Computed values

(Y0.896Sc0.104)2O3 (space group Ia-3), configurationally random alloy by r²SCAN → ΔHf -3.86 eV/atom
SrSi7N10 (space group Pc), nitrogen-on-silicon antisite defect (NSi), position 2a, x/a = 0.65, y/b = 0.38, z/c = 0.28 by r²SCAN with HSE06 band edges (remark: further charges may be stable) → (0/+) level relative to the valence band maximum 1.32 eV, (0/+) level's depth below the conduction band minimum 4.00 eV, (-/0) level relative to the valence band maximum 2.63 eV, (-/0) level's depth below the conduction band minimum 2.69 eV, (2-/-) level relative to the valence band maximum 3.17 eV, (2-/-) level's depth below the conduction band minimum 2.16 eV
cuprite (copper(I) oxide), complex of a copper vacancy and a chlorine dopant on an oxygen site (VCu–ClO) by HSE → total spin moment for q = 0 0 μB, total spin moment for q = -1 1 μB
CuAl0.1Sc0.9O2 (space group P63/mmc), random alloy by r²SCAN → average Al–O nearest-neighbor distance 1.95 Å, average Sc–O nearest-neighbor distance 2.11 Å